Calculated properties

[PBEsol] Ir3Al in I4/mcm: spectral reflectance at 589 nm = 57.88 %, refractive index at 589 nm = 4.033, extinction coefficient k at 589 nm = 3.601, refractive index at 193 nm = 1.747, extinction coefficient k at 193 nm = 1.949
[r2SCAN] Sb (antimony) in P4/mmm: spectral reflectance at 589 nm = 93.66 %, extinction coefficient k at 589 nm = 5.927, refractive index at 193 nm = 1.755, extinction coefficient k at 193 nm = 2.334; vs observed: Sb (rhombohedral, R-3m): refractive index 3.04 (at 589 nm)